{"compound": "Th2Ge", "space_group": "I4/mcm", "system": "(101) surface, 6.9 Å film", "method": "DFT (PBEsol)", "surface energy [J/m2]": 1.4}
{"compound": "(110)-oriented intermetallic La2IrPd surface", "space_group": "P4/mmm", "system": "d_slab = 10.1 Å", "method": "hybrid DFT (HSE06)", "remark": "doubtful: it includes the strain energy of another functional's geometry", "surface energy [J/m2]": 0.7}
{"compound": "(110)-oriented intermetallic Mg5NiZn4 surface", "space_group": "P4/mmm", "system": "d_slab = 9.0 Å", "method": "MS-PBEl", "remark": "doubtful: it includes the strain energy of another functional's geometry", "surface energy [J/m2]": 0.9}
{"compound": "CaLa2Ni4Ga2", "space_group": "C2/m", "system": "(010) surface, 6.2 Å film", "method": "DFT (r2SCAN)", "surface energy [J/m2]": 1.2}
{"compound": "(010)-oriented ordered Ta0.5Nb0.5W3 surface", "space_group": "Imm2", "system": "d_slab = 11.2 Å", "method": "DFT (r2SCAN)", "surface energy [J/m2]": 3.3}
{"compound": "(100)-oriented intermetallic MoIr5 surface", "space_group": "C2/m", "system": "d_slab = 12.2 Å", "method": "r2SCAN+SOC", "remark": "doubtful: it includes the strain energy of another functional's geometry", "surface energy [J/m2]": 3.1}
{"compound": "(100)-oriented ordered PdSe0.5S1.5 surface", "space_group": "P21", "system": "d_slab = 11.5 Å", "method": "hybrid DFT (HSE06)", "surface energy [J/m2]": 0.6}
{"compound": "(101)-oriented intermetallic MoRh3Zn2 surface", "space_group": "P4/mmm", "system": "d_slab = 10.9 Å", "method": "OFR2", "remark": "doubtful: it includes the strain energy of another functional's geometry", "surface energy [J/m2]": 2.3}
{"compound": "VWAsP", "space_group": "Pmn21", "system": "(010) surface, 5.7 Å film", "method": "rMS-RPBEl", "remark": "doubtful: it includes the strain energy of another functional's geometry", "surface energy [J/m2]": 2.1}
{"compound": "(10-10)-oriented intermetallic IrPt2 surface", "space_group": "P-3m1", "system": "d_slab = 12.0 Å", "method": "PET-OMAD-S (machine-learned potential)", "surface energy [J/m2]": 2.1}
{"compound": "(101)-oriented intermetallic La9Ga4 surface", "space_group": "I4/m", "system": "d_slab = 4.7 Å", "method": "DFT (r2SCAN)", "surface energy [J/m2]": 0.9}
{"compound": "(10-10)-oriented intermetallic Y3Pt2AgIn3 surface", "space_group": "P-62m", "system": "d_slab = 20.0 Å", "method": "DFT (PBEsol)", "surface energy [J/m2]": 1.5}
{"compound": "(10-10)-oriented intermetallic AuPd2InSn2 surface", "space_group": "P-3m1", "system": "d_slab = 7.9 Å", "method": "PET-OMat-S (machine-learned potential)", "surface energy [J/m2]": 0.5}
{"compound": "beryllium mercury telluride BeHg3Te4", "space_group": "I-42m", "system": "(100) slab, d_slab = 9.4 Å", "method": "DFT (PBEsol)", "surface energy [J/m2]": 0.5}
{"compound": "(001)-oriented intermetallic Ir5Rh4 surface", "space_group": "Immm", "system": "d_slab = 17.1 Å", "method": "hybrid DFT (HSE06)", "remark": "doubtful: it includes the strain energy of another functional's geometry", "surface energy [J/m2]": 3.2}
{"compound": "yttrium telluride Y2Te3", "space_group": "Fddd", "system": "(100) slab, d_slab = 8.6 Å", "method": "hybrid DFT (HSE06)", "surface energy [J/m2]": 0.7}